formula & space group & system & theory & remark & result \\
\hline
ordered In$_{0.5}$Ga$_{1.5}$O$_3$ & No. 8 & -3% (010) biaxial strain & DFT (LDA) & - & CBM effective mass 0.21 m₀ \\
SnWO$_5$ & No. 107 & - & DFT-PBE & - & cell parameter a 5.342 angstrom; lattice parameter c 9.378 angstrom; D$_{calc}$ 4.746 g/cm3; average nearest-neighbor distance 1.872 angstrom; shortest W–neighbor distance in the first coordination shell 1.807 angstrom; longest center-to-vertex distance in the W coordination polyhedron 1.872 angstrom \\
WMoIrPt & No. 25 & - & DFT-r2SCAN & - & longest center-to-vertex distance in the Mo coordination polyhedron 2.805 angstrom \\
Al$_4$Hf$_2$C$_5$ & No. 166 & - & DFT-PBEsol & - & D(E) averaged from about 0.4 eV below to about 0.4 eV above E$_F$ 0.151 states/eV per atom \\
ordered Si$_{0.5}$Sn$_{0.5}$ & No. 51 & - & optB86b-vdW & doubtful & lowest optical phonon frequency at Γ (imaginary shown as negative) 39.79 cm^-1 \\
ordered Hg$_{0.25}$Mg$_{0.75}$S & No. 156 & - & GLLB-SC & - & CBM effective mass 0.27 m₀ \\
ordered Co$_2$Hf$_{0.5}$Zr$_{0.5}$Si$_2$ & No. 12 & - & optB86b-vdW & doubtful: it includes the strain energy of another functional's geometry & formation energy per atom -0.79 eV per atom \\
hexagonal divanadium nitride & - & uniaxial strain ε = +1% along [11-20] & DFT-PBEsol & - & average Poisson strain -0.271 % \\